- ferroelectric orthorhombic phase of HfO2 with 12.5% Ce on cation sites, the dopants filling neighbouring cation layers perpendicular to [010] one after another, Hf28Ce4O64 supercell, zero stress: HSE06 on r2SCAN+rVV10 geometries (remark: not checked against measurements) computed band gap (counting any defect levels) 3.93 eV
- gas-phase atomization of BiH to Bi + H: ωB97M-V//ωB97X-D3(BJ) (remark: not checked against measurements) BDE(0 K) 2.24 eV
- Si–O bond cleavage in Si(OH)3-OGa(OH)2(H2O) (gallium silicate cluster model) by OH⁻ in aqueous solution, 3 additional explicit H₂O, etchant at 1 mol L⁻¹, associative reaction path: r2SCAN-D4/SMD//B3LYP-D4 (remark: this method missed its lab check; includes the metal's uptake of water; the metal may hold too few waters; forms with a further bridge, which can be much lower, were left out) ΔG(separated reactants → reactant complex) at 25 °C -76.8 kJ mol⁻¹, ΔG(separated reactants → TS1) for Si-O formation with 2 H transfers at 25 °C 20.3 kJ mol⁻¹, free energy ΔG of the reaction intermediate referenced to infinitely separated reactants (adduct, 25 °C) -24.3 kJ mol⁻¹, relative free energy of TS2 at 25 °C (Si-O cleavage, separated reactants taken as zero) -16.1 kJ mol⁻¹, G_rel of the product complex (25 °C, reference: infinitely separated reactants) -63.2 kJ mol⁻¹
- single gas-phase pair of neutral Hf and Bi atoms, zero of energy at infinitely separated atoms, lowest electronic state obtained: scalar-relativistic MP2 (remark: not checked against measurements; lacks spin-orbit coupling, which matters here) E_int at R = 1.2 Å 146.8 eV, E_int at R = 1.3 Å 97.51 eV, E_int at R = 1.4 Å 65.14 eV, E_int at R = 1.5 Å 43.34 eV, E_int at R = 1.6 Å 28.67 eV, E_int at R = 1.8 Å 11.51 eV
- a-In–Ga–Zn–O with cation ratio In:Ga:Zn = 1:1:2, In atom (bonded to 6 O; 3.75 Å from the defect) at an O vacancy holding two H (charge +2; as one H on metal and a hydroxyl; the missing O was bonded to 1 In and 3 Zn; nearest metals Zn at 2.0 Å, Zn at 2.0 Å, In at 2.1 Å, Zn at 2.4 Å and Zn at 3.6 Å): HSE06 on r2SCAN geometries (remark: such values missed their lab check, which had only other elements; a learned potential made the glass) C_Q(¹¹⁵In) -290 MHz
- abstraction IrCl3(g) + CH3(g) → IrCl2(g) + CH3Cl(g): ωB97X-D3(BJ) entropy of reaction at 298 K and 1 bar -17.4 J/(mol K), zero-point energy correction to the reaction enthalpy 18.4 kJ mol⁻¹
- H transfer to the surface, SiH3OC(CH3)(CHC(CH3)(O))* → SiH2OC(CH3)(CHC(CH3)(O))* + H*, on Ni/Si-terminated NiSi(111): RPBE//rev-vdW-DF2 (remark: not checked against measurements; a lower, chelated state may have been missed) ΔE of reaction with adsorbates at infinite separation -0.96 eV
- InGaZnO4 quenched into the amorphous state at 270 K ps⁻¹, O atom (bonded to 2 In and 1 Ga; 3.37 Å from the defect) at interstitial H (charge -1; as H on metal; nearest metals Zn at 1.6 Å, In at 1.8 Å, Zn at 3.0 Å, Ga at 3.2 Å and In at 3.3 Å): r²SCAN (remark: not checked against measurements; a learned potential made the glass; usually not the lowest form at this charge; includes a lasting rearrangement of the glass; without the cell's charged background, about 0.2 eV higher per unit of positive charge; with the core hole its sign may differ) initial-state O 1s core-level binding energy shift relative to the O average in the defect-free film -0.05 eV, O 1s binding energy shift without final-state effects, relative to the same atom in the absence of the defect 0.19 eV
- beta1-NiZn in P4/mmm, No. 123: r2SCAN (VASP) (remark: not checked against measurements) ρλ along the a axis at constant λ 13.7 ×10⁻¹⁶ Ω m², product of bulk resistivity and electron mean free path for current along c, with constant mean free path 6.30 ×10⁻¹⁶ Ω m², direction-averaged ρ₀λ product (constant mean free path approximation) 9.85 ×10⁻¹⁶ Ω m²
- HfSiO4 in I41/amd, No. 141, Y_{Hf}-H_{i} associate, q = 0, point group C1: r²SCAN H-O bond distance at the defect site 0.991 Å, H...O separation between the hydrogen of the defect and the closest acceptor it points towards 1.913 Å, total spin magnetic moment 0 μ_B
- single gas-phase pair of neutral O and Cl atoms, lowest electronic state located, positive if the negative end points away from Cl: scalar-relativistic r2SCAN net electric dipole at a pair distance of 0.1 Å 3.23 D, net electric dipole at a pair distance of 0.125 Å 2.85 D, net electric dipole at a pair distance of 0.15 Å 2.43 D, net electric dipole at a pair distance of 0.2 Å 1.79 D, net electric dipole at a pair distance of 0.25 Å 1.46 D, net electric dipole at a pair distance of 0.3 Å 1.30 D
- wurtzite GaN in P63mc, Mg on Ga's site next to a vacancy of N, in its lowest form at each charge: HSE (remark: its two charges lie on unlike sites or axes; not checked against measurements) (+2/0) charge transition level above the VBM at -1.5% hydrostatic volume change 0.696 eV, (+2/0) charge transition level above the VBM at +1.5% hydrostatic volume change 0.911 eV, ε(+2/0) − E_VBM at -2% biaxial (001) strain 0.496 eV, ε(+2/0) − E_VBM at +2% biaxial (001) strain 0.959 eV, CTL (+2/0) from the valence band edge at -1% strain, [100] uniaxial loading, most favourable orientation 0.721 eV, CTL (+2/0) from the valence band edge at +1% strain, [100] uniaxial loading, most favourable orientation 0.829 eV
- MoHCl4_ads on molybdenum (110): rev-vdW-DF2 (remark: some starts fell apart, so it may be short-lived) shortest Mo(adsorbate)–Mo(surface) bond length 2.56 Å, d_min(Cl–Mo), adsorbate Cl to surface Mo 2.53 Å, longest molybdenum-chlorine bond length in the adsorbate 2.69 Å, intramolecular Mo–H bond length of the adsorbed species 1.75 Å
- tin-doped ZrO2 in the polar Pca2_1 phase, Sn on 6.25% of cation sites, unstressed, disorder represented by a single Zr30Sn2O64 quasirandom cell: HSE (remark: not checked against measurements) computed band gap (counting any defect levels) 5.38 eV
- SnS-type monolayer of SnSe at the transition state of uniform polarization reversal, doped by two symmetric gates, carriers at 300 K, atoms held fixed: r2SCAN+rVV10 (remark: not checked against measurements) electronic free energy relative to its polar form with 10×10¹³ holes per cm² 51.39 meV per 4-atom cell, electronic free energy relative to its polar form with 3×10¹³ holes per cm² 59.35 meV per 4-atom cell, electronic free energy relative to its polar form with 1×10¹³ holes per cm² 63.70 meV per 4-atom cell, electronic free energy relative to its polar form with no carriers 66.5 meV per 4-atom cell, electronic free energy relative to its polar form with 1×10¹³ electrons per cm² 60.34 meV per 4-atom cell, electronic free energy relative to its polar form with 3×10¹³ electrons per cm² 49.33 meV per 4-atom cell
- the reactant complex of the gas-phase reaction MoO2Br2 + B(OH)(OSiH3)2 → MoO2(OB(OSiH3)2)Br + HBr, singlet; second reactant: a molecular model of boron's hydroxyl; surface modeled: silica: PW6B95-D3(BJ)//ωB97X-D3(BJ) (remark: not checked against measurements) ΔH(298 K) relative to separated reactants -29.7 kJ mol⁻¹
- an extra Tl atom in amorphous InGaZnO4, charge +3, Fermi level at mid-gap, mean over cells' lowest sites: r2SCAN+rVV10 on r2SCAN geometries (remark: not checked against measurements; a learned potential made the glass) heat of solution relative to bulk Tl -0.77 eV, solution energy (atomic Tl reference) -3.12 eV
- the gas-phase reaction SiF3(NEt2) → SiF3(NHEt) + C2H4: ωB97M-V//PBE0-D3(BJ) (remark: not checked against measurements) enthalpy of activation at 298 K (one step) 309.9 kJ mol⁻¹, ΔG^‡ for one step at 298 K, 1 bar 310 kJ mol⁻¹, ΔG^‡ for one step at 500 K, 1 bar 309 kJ mol⁻¹, ΔG^‡ for one step at 700 K, 1 bar 308 kJ mol⁻¹
- an isolated pair of neutral N and V atoms, lowest electronic state found, classical scattering by the repulsive part of the potential, by centre-of-mass energy: scalar-relativistic LDA (remark: not checked against measurements) momentum transfer cross-section σmt at a collision energy of 100 eV 1.86 Å², momentum transfer cross-section σmt at a collision energy of 300 eV 1.13 Å², momentum transfer cross-section σmt at a collision energy of 1000 eV 0.527 Å², momentum transfer cross-section σmt at a collision energy of 3000 eV 0.214 Å²
- amorphous gallium-zinc oxide (1:5 Ga:Zn), Ga atom (neighbours O at 1.81, 1.84, 1.86 and 1.89 Å; nearest metal Zn at 2.83 Å; 3.3 Å from the defect) at interstitial H (charge 0; as H on metal; nearest metals Zn at 1.6 Å, Zn at 1.7 Å, Zn at 2.6 Å, Zn at 2.7 Å and Ga at 3.3 Å): LAK on r2SCAN geometries (remark: a learned potential made the glass; the structure isn't a minimum in HSE06; the isotropic part lacks core polarization; this form is never the stable one in HSE06) isotropic average Tr(A)/3 of the ⁶⁹Ga hyperfine tensor -23.1 MHz, smallest-magnitude ⁶⁹Ga A-tensor principal value -21.7 MHz, principal value of A(⁶⁹Ga) with the second-largest magnitude -23.5 MHz, principal ⁶⁹Ga hyperfine coupling constant of largest magnitude -24.0 MHz
- cluster of 3 Co atoms on Si(111) with each top Si atom bonded to one CH3, most stable configuration found, no reaction with the surface: rev-vdW-DF2 (remark: the same calculation in r2SCAN+rVV10 missed its lab check; an atom lies within the surface; may include a change of the surface itself; includes the cost of raising sunken adatoms to the surface; the flat form isn't level) energy per atom to break the cluster up completely into isolated adatoms on the surface 0.14 eV, dissociation energy for loss of one atom as an isolated adatom -0.07 eV
- VCp2 adsorbed on bare Cu(111), coverage 1.14 per nm², intact: vdW-DF2 (remark: the same calculation in r2SCAN+rVV10 missed its lab check) E_ads (negative for stable adsorption) -0.47 eV
- interstitial H at the Σ3 (112)[1-10] symmetric tilt grain boundary in CsCl-type RuAl, 1.15 solute atoms per nm²: r2SCAN + Landauer transport (remark: this method missed its lab check on pure metals' clean boundaries) solute-induced increase in specific grain boundary resistance -0.019 fΩ m², specific resistance 0.636 fΩ m², mean electron reflectance 46.4 %, Landauer conductance per unit area 0.7297 ×10¹⁵ S/m²
- the reaction AlH(CH3)2* → AlH(CH3)* + CH3* on Al/Ni-terminated NiAl(110): r2SCAN+rVV10//rev-vdW-DF2 (remark: the same calculation in rev-vdW-DF2 missed its lab check) activation energy from the adsorbed reactant 0.31 eV, ETS relative to the gas-phase reactant -1.78 eV